First-principles data

compound & space group & theory & remark & atomic volume [Å3/atom] \\
\hline
TaNb$_{2}$P$_{3}$ & Cc, #9 & PET-OMAD-S (machine-learned potential) & - & 15.5 \\
RbInSiO4 & P63 & MACE-MPA-0 (machine-learned potential) & - & 18.0 \\
Hg$_{2}$NF & R3m, #160 & DFT-PBE & - & 20.3 \\
BaCaCu4O4 & I-4m2 & rigid-ion Morse (force field) & doubtful: it relaxed to a cell whose proportions differ from the given one's by over 8% & 13.8 \\